First-principles data

r²SCAN gives KNaPrNbO5 (P4/nmm) a F_vib including zero-point energy at 50 K of 57 meV atom⁻¹, a F_vib including zero-point energy at 100 K of 55 meV atom⁻¹, a F_vib including zero-point energy at 200 K of 42 meV atom⁻¹, a F_vib including zero-point energy at 298 K of 22 meV atom⁻¹, a F_vib including zero-point energy at 600 K of -79 meV atom⁻¹ and a F_vib including zero-point energy at 1000 K of -269 meV atom⁻¹.
r²SCAN gives Al1 Cr1 Ga2 Se6 (C2/c) a specific heat at constant volume at 298 K of 0.337 J/(g K).